First-principles data

With hybrid DFT (HSE06), we obtain for V_Zn⁰ (site 2 of 2) in ordered Mg₀.₃₇₅Cd₀.₃₇₅Zn₀.₂₅S [No. 81] (pure-element reservoirs, 32-atom supercell) (remark: doubtful: it includes the strain energy of another functional's geometry) an energy of formation of 5.0 eV. Calculations on Pdᵢ⁰ in RhPd₃Ge₄ [No. 6] (pure-element reservoirs, 32-atom supercell) with OFR2 (remark: doubtful: it includes the strain energy of another functional's geometry) yield an energy of formation of 0.8 eV. Calculations on P_Cr⁰ in CrPd₅P [No. 123] (pure-element reservoirs, 28-atom supercell) with r2SCAN+rVV10 yield an energy of formation of 0.1 eV. Calculations on a neutral Pd vacancy (site 5 of 5) in Y3VPd12 [P4/mmm] (32-atom cell, from the pure elements) with r2SCAN+SOC (remark: doubtful: it includes the strain energy of another functional's geometry) yield an energy of formation of 1.8 eV. With DFT (r2SCAN), we obtain for a neutral Co-on-Zr antisite (13-fold site) in Zr4Co7Ge3Si3 [R3m] (34-atom cell, from the pure elements) an energy of formation of 2.6 eV. With HSE06+D3(BJ), we obtain for V_S⁰ (site 5 of 7) in ordered TaWS₃.₅Te₀.₅ [No. 156] (pure-element reservoirs, 36-atom supercell) (remark: doubtful: it includes the strain energy of another functional's geometry) an energy of formation of 3.3 eV. With r2SCAN+D3(BJ)+SOC, we obtain for In_Ti⁰ (6-fold site) in Ti₃InN₂ [No. 194] (pure-element reservoirs, 48-atom supercell) an energy of formation of 6.7 eV. Calculations on a neutral Sn vacancy (next to 1 Ge, 2 Si and 1 Sn) in Sn5Ge4Si7 [Pm] (32-atom cell, from the pure elements) with DFT (PBEsol) yield an energy of formation of 0.7 eV. With r2SCAN+SOC, we obtain for V_Ta⁰ (next to 4 Ir, 4 Rh and 4 Ta) in Ta₃IrRh₂ [No. 123] (pure-element reservoirs, 24-atom supercell) (remark: doubtful: it includes the strain energy of another functional's geometry) an energy of formation of 2.4 eV. With DFT (PBEsol), we obtain for V_Mn⁰ in ilmenite-type NaMnCl₃ (pure-element reservoirs, 30-atom supercell) an energy of formation of 2.2 eV. Calculations on V_Pt⁰ in D019 Co₃Pt (Pt-rich limit, 24-atom supercell) with r2SCAN+rVV10 yield an energy of formation of 2.7 eV. Calculations on V_Al⁰ (5-fold site) in Ba₂Au₂Al₆Si₃ [No. 107] (pure-element reservoirs, 26-atom supercell) with PET-OMAD-S (machine-learned potential) yield an energy of formation of 1.0 eV. Calculations on a neutral Mn vacancy (next to 6 Co and 2 Ni) in Mn6Co5Ni [Immm] (24-atom cell, from the pure elements) with DFT (PBEsol) yield an energy of formation of 2.2 eV. Calculations on V_Ti⁰ in TiSi₃TaC₅ [No. 156] (pure-element reservoirs, 40-atom supercell) with DFT (PBEsol) yield an energy of formation of 6.0 eV. With hybrid DFT (HSE06), we obtain for Zn_La⁰ in LaNi₃Zn₂ [No. 191] (pure-element reservoirs, 36-atom supercell) (remark: doubtful: it includes the strain energy of another functional's geometry) an energy of formation of 0.3 eV. Calculations on Bi_Te⁰ (site 1 of 3) in Sn₄BiTe₅ [No. 166] (pure-element reservoirs, 30-atom supercell) with SOGGA11 (remark: doubtful: it includes the strain energy of another functional's geometry) yield an energy of formation of 0.5 eV. Calculations on V_As⁰ (site 5 of 5) in ordered MoP₀.₇₅As₁.₂₅ [No. 8] (pure-element reservoirs, 36-atom supercell) with hybrid DFT (HSE06) (remark: doubtful: it includes the strain energy of another functional's geometry) yield an energy of formation of 2.4 eV. Calculations on Mgᵢ⁰ in Sr₂MgIr₄Sb₃ [No. 115] (pure-element reservoirs, 30-atom supercell) with DFT (PBEsol) yield an energy of formation of 2.2 eV. Calculations on V_Pt⁰ (site 3 of 3) in La₄Pt₃Zn [No. 25] (pure-element reservoirs, 32-atom supercell) with r2SCAN+SOC (remark: doubtful: it includes the strain energy of another functional's geometry) yield an energy of formation of 2.8 eV. Calculations on V_Ti⁰ in TiTa₂Nb₆ [No. 12] (pure-element reservoirs, 36-atom supercell) with DFT (PBEsol) yield an energy of formation of 3.0 eV. Calculations on Hᵢ⁰ in La₂TiIr₃Si₄ [No. 115] (pure-element reservoirs, 30-atom supercell) with SevenNet-l3i5 (machine-learned potential) yield an energy of formation of -0.2 eV. Calculations on V_Co⁰ in Sc₂Co₂Si [No. 2] (pure-element reservoirs, 30-atom supercell) with PET-OMat-S (machine-learned potential) yield an energy of formation of 1.4 eV. With DFT (r2SCAN), we obtain for a neutral Al-on-Pt antisite in PtNiAl2 [I-4m2] (36-atom cell, from the pure elements) an energy of formation of 1.6 eV. Calculations on a neutral Sc vacancy (12-fold site) in Sc3Cu6Ga5 [C2/m] (28-atom cell, from the pure elements) with DFT (r2SCAN) yield an energy of formation of 2.9 eV.